Li7BiSe2 (Ibam, No. 72) was studied in DFT-r2SCAN, where its heat of formation equals -1.07 eV atom⁻¹.
Li12CH16 (I-43m, No. 217) was studied in DFT-r2SCAN, where its heat of formation equals -0.34 eV atom⁻¹.
CsRbSn2P2 (P21/m) was studied in the study of doping limits (r²SCAN, against HSE06's band edges), where its E_pin(p-type) − E_VBM equals -0.02 eV.
Within r²SCAN+U, K2FeO4 (Pnma, No. 62) is found to have a ρ_calc of 2.89 g/cm³ and an E_compound − E_competing phases of 73 meV per atom. In the lab, it shows a density of 2.829 g/cm³.
Within DFT-r2SCAN, LiCaAlN2 (P-1, No. 2) is found to have a ρ_calc of 2.98 g/cm³, an E_compound − E_competing phases of 16 meV per atom and an E_coh of 4.58 eV atom⁻¹.
Li2SnO3 (P3112, No. 151) was studied in G0W0 with spin-orbit coupling, where its calculated band gap equals 5.01 eV.
In3BO6 (Pnma, No. 62) was studied in DFT-r2SCAN, where its bulk modulus B0 equals 169 GPa.
Zn2SbI (I-42d, No. 122) was studied in r²SCAN+rVV10, where its magnetic moment equals 0.00 μ_B/atom.
Fe3Co8Ni12B6 (111) (Fm-3m, No. 225) was studied in RPBE, where its H adsorption energy (RPBE) equals -0.48 eV, its OH adsorption energy (RPBE) equals -0.34 eV and its energy of adsorption of H minus that of OH using the Hammer–Hansen–Nørskov revised PBE (RPBE) functional equals -0.14 eV.
Ga2Ti3O8 (R-3m, No. 166) was studied in DFT-r2SCAN, where its ρ_calc equals 4.23 g/cm³, its E_compound − E_competing phases equals 99 meV per atom, its E_coh equals 6.01 eV atom⁻¹ and its D(EF) equals 0.29 per eV per atom.
Within r²SCAN+U ΔSCF, scaled to measurement, La5LuYSc3Al5SiO23N (C2, No. 5) (site: La1) is found to have an estimated position of the lowest-energy 4f–5d absorption of trivalent cerium of 1.83 eV.
Within r²SCAN+rVV10, RuP4O11 (P21/c, No. 14) is found to have a ρ_calc of 3.32 g/cm³ and an E_coh of 5.25 eV atom⁻¹.
Within DFT-r2SCAN, ZnO (100) (Immm, No. 71) is found to have a surface energy γ of 0.62 J/m^2.
BaNi2B2 (Cmcm, No. 63) was studied in DFT-r2SCAN, where its rigidity modulus equals 39 GPa and its E-modulus equals 101 GPa.
Within DFT-r2SCAN, VW2Mo2 (I4/mmm, No. 139) is found to have a calculated band gap of 0.00 eV.
Within DFT-r2SCAN, K2ZnSe2 (110) (Ibam, No. 72) is found to have a surface energy γ of 0.27 J/m^2.
NiIrSi4 (P4/mmm, No. 123) was studied in DFT-r2SCAN, where its heat of formation equals -0.47 eV atom⁻¹.
Within DFT-r2SCAN, Zr3Al2C2 (R-3m, No. 166) (remark: the magnetic order is undecided) is found to have a magnetic moment of 0.10 μ_B/atom.
Within DFT-HSE06, Ag2PbSe3 (Cc) is found to have a calculated band gap of 0.06 eV.
NiTi7V7O24(PO4) (P1) was studied in r²SCAN+U, where its ρ_calc equals 4.11 g/cm³ and its E_compound − E_competing phases equals 47 meV per atom.
AgScSnSe4 (Imma, No. 74) was studied in DFT-r2SCAN, where its magnetic moment equals 0.00 μ_B/atom.
Within DFT-HSE06, In2IrO6 (P42/mnm, No. 136) is found to have a calculated band gap of 1.19 eV.
CsNaLa2Th5Sb8 (P3m1, No. 156) was studied in r²SCAN+rVV10, where its magnetic moment equals 0.00 μ_B/atom.
Within DFT-r2SCAN, TiMo2B4 (110) (Immm, No. 71) is found to have a surface energy γ of 2.78 J/m^2.
Ag2BeGeSe4 (I-4) was studied in HSE06 with spin-orbit coupling where it matters, averaged at 300 K, over all directions, where its average hole effective mass (HSE06) equals 0.59 m₀.
Cu3NiTe8 (R-3, No. 148) was studied in DFT-r2SCAN, where its magnetic moment equals 0.06 μ_B/atom.
ScReRu2Si4 (P-1, No. 2) was studied in DFT-r2SCAN, where its heat of formation equals -0.63 eV atom⁻¹.
Mn8Co13As8 (I-4m2, No. 119) was studied in DFT-r2SCAN, where its site magnetic moment (max.) equals 3.42 μB, its saturation magnetic polarisation Js equals 1.27 T, its abs((N_↑ − N_↓)/(N_↑ + N_↓)) at EF equals 80 % and its energy of the lowest non-ferromagnetic order relative to the ferromagnetic state equals 114 meV per magnetic atom.
MnAuS2 (10-10) (P63/mmc, No. 194) was studied in DFT-r2SCAN, where its surface energy γ equals 0.34 J/m^2.
MgVSi2O6 (P21/c, No. 14) was studied in r²SCAN+U, where its magnetic moment equals 0.00 μ_B/atom.
Ti2CrTc3 (Cmmm, No. 65) was studied in DFT-r2SCAN, where its magnetic moment equals 0.02 μ_B/atom.
Within DFT-r2SCAN, ZnAlAsS (Cc, No. 9) is found to have a magnetic moment of 0.00 μ_B/atom.